Computed values

Task: estimate the HSE06+D3 result for monoclinic As2OS2 (C2/m, monoclinic).
Answer: mean atomic volume 19.2 Å3/atom

Q: What does PBEsol give for rhombohedral Ni7Ca3Si2 (R-3m, rhombohedral)?
A: The mean atomic volume is 14.3 Å3/atom.

Q: What does PBEsol give for tetragonal HgBaAsF (P4/nmm, tetragonal)?
A: The mean atomic volume is 22.5 Å3/atom.

Q: What does PBEsol give for monoclinic TiZrHf4N2 (C2/m, monoclinic)?
A: The mean atomic volume is 16.5 Å3/atom.